First-principles data

According to r2SCAN+rVV10, the reaction PH3(g) → PH2* + H* (dissociative adsorption) at the two atoms of the upper terrace's last dimer (bare Si and bare Si) on adsorbate-free Si(001)-2×1 with SB steps in the rebonded configuration (4.73 nm² cell) (remark: a bare dimer is flat rather than buckled in some state; the steps were kept buckled, though a level form with spins is lower in some methods) has a zero-point vibrational energy (ZPVE) correction to the barrier height, measured from the adsorbed state of -0.09 eV, a ZPE correction to the apparent activation barrier, measured from the separated reactants of 0.00 eV and a zero-point vibrational contribution to ΔE_ads in the pre-reaction state of 0.09 eV.